With hybrid DFT (HSE06), we obtain for tetragonal AlVO4 [I-4m2, #119] a theoretical smallest direct gap of 1.741 eV.
With DFT (r2SCAN), we obtain for rhombohedral CdHgSSe [R3m, #160] a theoretical band gap of 0.18 eV.
With SCAN, we obtain for the (100) surface plane of orthorhombic Al3Sb2P [Cmc21, #36] (12.5 Å thick) (remark: doubtful: it includes the strain energy of another functional's geometry) a surface energy of 0.67 J/m2.
With DFT (PBEsol), we obtain for neutral antisite Sb on the Ta sublattice in monoclinic TaSbO5 [Pm, #6] (28-site supercell) a mean outward shift of the defect site's first shell of neighbours of 0.006 Å and a largest shift of a host atom of 0.128 Å.
With PBE+D4, we obtain for Mg4Zn3CdTe8 [R3m] a hole mass (harmonic mean over directions) of 0.225 m_e and an energy of mixing from MgCdTe2 and MgZnTe2 in the R3m structure of 1.665 meV/atom.
With EAM (force field), we obtain for L12 PdAu3 [Pm-3m, #221] a bulk modulus of 174 GPa.
Calculations on neutral antisite Se on the Mo sublattice (next to 6 S) in trigonal MoWS3Se [P3m1, #156] (36-site supercell) with r²SCAN+rVV10 yield a theoretical gap between filled and empty levels of 0.000 eV.
Calculations on the (10-10) surface plane of rhombohedral NiPt [R-3m, #166] (6.3 Å thick) with MEAM (force field) yield a surface energy of 1.84 J/m2.
With HSEsol, we obtain for the (100) surface plane of tetragonal Ga2AlAs3 [I-4m2, #119] (10.2 Å thick) a theoretical band gap of 1.45 eV.
With r²SCAN+D3(BJ), we obtain for monoclinic HfSnTe2S2 [P2/m, #10] a density of 6.105 g/cm³, a mean distance to the nearest neighbour of 2.682 Å, a lattice constant a of 6.585 Å, a lattice constant b of 3.737 Å, a lattice constant c of 6.863 Å and a β of the conventional cell of 96.80 °.
With HSE06@PBE, we obtain for a sheet of BN (under +1.6% of biaxial strain in its plane) a theoretical widest gap near the Fermi level of 5.685 eV and a theoretical gap between filled and empty levels of 5.685 eV.
With rev-vdW-DF2, we obtain for a 2D slab of rhombohedral MnTiSe3 [R3m, #160] (3 monolayers) (remark: not the ground state) a mean distance to the nearest neighbour of 2.536 Å, a height between the outermost atoms of 24.86 Å and a mean spacing of the layers of 9.266 Å.